{"formula": "K2TeI6", "sg": "Fm-3m", "xc": "AM05", "electron effective mass m* [m0]": 0.25}
{"formula": "ordered YAgTe0.5S0.5Se", "sg": "Cm", "xc": "r2SCAN meta-GGA", "electron effective mass m* [m0]": 0.48}
{"formula": "Na2TlPBr6", "sg": "R-3", "xc": "r2SCAN meta-GGA", "remark": "doubtful", "electron effective mass m* [m0]": 0.61}
{"formula": "Ag2HgGeSe4", "sg": "I-4", "xc": "HSE06 hybrid DFT", "electron effective mass m* [m0]": 0.08}
{"formula": "BaSe2Te", "sg": "Cc", "xc": "EV93", "remark": "doubtful", "electron effective mass m* [m0]": 0.85}
{"formula": "potassium indium thallium iodide (K2InTlI6)", "sg": "R3", "xc": "r2SCAN meta-GGA", "electron effective mass m* [m0]": 0.57}
{"formula": "ordered In0.5Al0.5Sb0.25As0.75", "sg": "Cm", "xc": "vdW-DF-cx", "remark": "doubtful: the gap is so narrow that the bands may be inverted", "electron effective mass m* [m0]": 0.04}
{"formula": "SiPtO4", "sg": "I41md", "xc": "r2SCAN meta-GGA", "electron effective mass m* [m0]": 0.55}
{"formula": "Y4Te3SeS3", "sg": "C2", "xc": "DFT-LDA", "electron effective mass m* [m0]": 0.30}
{"formula": "RbGaGeBr6", "sg": "P312", "xc": "LAK", "electron effective mass m* [m0]": 0.78}
{"formula": "TiSiC2", "sg": "P3m1", "xc": "WC", "remark": "doubtful", "electron effective mass m* [m0]": 0.26}
{"formula": "K2InGaH4", "sg": "Amm2", "xc": "DFT (PBEsol)", "electron effective mass m* [m0]": 0.13}
{"formula": "ordered CuIn0.5Ga0.5O2", "sg": "P2/m", "xc": "DFT-LDA", "electron effective mass m* [m0]": 0.48}
{"formula": "CaCdSe2", "sg": "R-3m", "xc": "PBEsol+D3(BJ)", "electron effective mass m* [m0]": 0.14}
{"formula": "potassium yttrium fluoride (KY2F7)", "sg": "Cmmm", "xc": "DFT (PBEsol)", "electron effective mass m* [m0]": 0.60}
{"formula": "Co4As3PSeS3", "sg": "R3", "xc": "DFT (PBEsol)", "electron effective mass m* [m0]": 1.72}
{"formula": "intermetallic TiIrBi", "sg": "F-43m", "xc": "r2SCAN meta-GGA", "remark": "doubtful: two programs disagree under PBEsol", "electron effective mass m* [m0]": 0.20}
{"formula": "KTlGe2Br6", "sg": "R3", "xc": "r2SCAN meta-GGA", "electron effective mass m* [m0]": 0.45}
{"formula": "LuTiSbO6", "sg": "P312", "xc": "DFT-LDA", "electron effective mass m* [m0]": 0.81}
{"formula": "Sc2Ga3N5", "sg": "Imm2", "xc": "TASK", "electron effective mass m* [m0]": 0.79}
{"formula": "ScGe2SbSe4S", "sg": "Cm", "xc": "r2SCAN+rVV10", "electron effective mass m* [m0]": 0.26}
{"formula": "CuAuGa2S4", "sg": "I-4", "xc": "r2SCAN+rVV10", "electron effective mass m* [m0]": 0.13}
{"formula": "aluminum gallium selenide (AlGaSe5)", "sg": "I-4", "xc": "HSE06 hybrid DFT", "remark": "doubtful", "electron effective mass m* [m0]": 0.26}
{"formula": "CuAl3As2Te2", "sg": "P-4m2", "xc": "r2SCAN meta-GGA", "electron effective mass m* [m0]": 0.38}
{"formula": "ordered IrAsTe0.5Se0.5", "sg": "P2_1", "xc": "rev-vdW-DF2", "remark": "doubtful", "electron effective mass m* [m0]": 0.34}
{"formula": "magnesium lithium tin telluride (MgLi2SnTe4)", "sg": "I-4", "xc": "HISS+SOC", "remark": "doubtful", "electron effective mass m* [m0]": 0.57}
{"formula": "Li4NCl", "sg": "R-3m", "case": "(0001) plane strained biaxially by -1%", "xc": "DFT-LDA", "electron effective mass m* [m0]": 0.41}
{"formula": "Li2PbGeSeS3", "sg": "Cm", "xc": "MS0", "electron effective mass m* [m0]": 0.44}
{"formula": "Cd2HgSe2S", "sg": "Cm", "xc": "vdW-DF-C09", "electron effective mass m* [m0]": 0.04}
{"formula": "Tl2PtBr2Cl4", "sg": "I4/mmm", "xc": "DFT (PBEsol)", "electron effective mass m* [m0]": 0.50}
{"formula": "Al2BP2As", "sg": "P3m1", "xc": "WC", "electron effective mass m* [m0]": 0.34}
{"formula": "ordered Cd0.4Mg0.6S0.2Te0.8", "sg": "R3m", "xc": "optPBE-vdW", "electron effective mass m* [m0]": 0.19}